Simulation summary

S₆Sn₃Te₂Ti (space group P3m1), -3% uniaxial strain along [11-20] by r2SCAN+D3(BJ) => lowest zone-center optical phonon frequency (negative if imaginary) 15.10 cm-1
BeCd₄Te₅ (space group R3m), +2% uniaxial strain along [0001], other dimensions held by AM05 => calculated bandgap energy 0.73 eV
Al₂CoYZn (space group I4mm) by M11-L => calculated bandgap energy 0.00 eV
ZnSnCl6 (space group R-3) by DFT (r2SCAN) => crystallographic density Dx 3.550 g cm⁻³, average nearest-neighbor distance 2.465 Å, lattice parameter along the a axis 6.182 Å, unit cell dimension c 16.82 Å, avg. NN distance at the Cl site (2 neighbors) 2.468 Å
GaInN₃Sc (space group Imm2) by DFT (r2SCAN) => ΔHf -0.72 eV per atom
Al2ScPd3 (space group P4/mmm) by DFT (r2SCAN) => mean density of states in a window of roughly ±0.2 eV centred on EF 0.419 states/eV per atom, ħω_p (directional average) 5.872 eV, in-plane Drude plasma frequency 6.461 eV, unscreened plasma frequency along c 4.466 eV, orientation-averaged ρλ product 10.58 10⁻¹⁶ Ω m², ρ0λ within the basal plane 8.548 10⁻¹⁶ Ω m²
Rh₂Sn₂Sr (space group Fmmm) by PET-MAD-S 1.6 (machine-learned potential) => average volume per atom 22.8 Å^3/atom
SSe₃Sn₃Te₂ (space group P1) by HSE06+D3(BJ) (remark: doubtful) => calculated bandgap energy 0.63 eV
Be₃Cd₃Se₄Te₂ (space group P3m1) by PET-MAD-S 1.6 (machine-learned potential) => ΔHf -0.62 eV per atom
In₃Ir₂Mg₃Pd (space group P-62m) by DFT (r2SCAN) => average volume per atom 17.7 Å^3/atom
SrMoSe4 (space group I41/a) by DFT (r2SCAN) (remark: without LO-TO splitting) => highest Γ-point phonon frequency 352 cm-1
Cd₂PbSeTe₂ (space group Cm), -1.5% uniaxial strain along [010] by DFT-PBEsol (remark: without LO-TO splitting) => highest Γ-point phonon frequency 182 cm-1
CoIr₅Ni₃ (space group P31m) by DFT (r2SCAN) => average volume per atom 12.9 Å^3/atom
Cl₂SSr₂ (space group R-3m) by r2SCAN+D3(BJ) (remark: doubtful) => c-axis component of the lattice thermal conductivity tensor at 300 K 1.052 W/m·K
COV₂ (space group I4₁/amd) by HISS => mean density of states in a window of roughly ±0.2 eV centred on EF 0.402 states/eV per atom
SnGe3O8 (space group Immm) by HSE06+BSE => refractive index at 589 nm including excitonic effects 2.021